compound & system & functional & remark & result \\
\hline
Si (elemental silicon) & Pt–B defect pair (PtSi–BSi), charge 0, spin 1/2, about C3v symmetry, nucleus: Si with 3 Si at 2.37 to 2.39 Å and 1 Pt at 2.38 Å, 3.9 Å from the atom with the most spin, mean of 3 alike & r2SCAN on HSE06 geometries & the isotropic part lacks core polarization & isotropic part of the ²⁹Si hyperfine tensor -15.0 MHz; anisotropic ²⁹Si hyperfine constant b (A∥ = a + 2b) -2.88 MHz \\
pseudomorphic Al on monolayer WSe2 & - & rev-vdW-DF2 & the same calculation in r2SCAN+rVV10 missed its lab check on wetting & energy per atom to add ML 1, referenced to strain-free bulk metal (negative if wetting) 1.11 eV; incremental formation energy per atom of layer 2 vs. unstrained bulk metal 0.31 eV; incremental formation energy per atom of layer 3 vs. unstrained bulk metal 0.13 eV; change in surface free energy from the first ML at 0 K, with the metal chemical potential set to the bulk metal 1.88 J/m^2; −E$_{ads}$ per atom for the first monolayer, relative to free atoms (positive = bound) 2.23 eV \\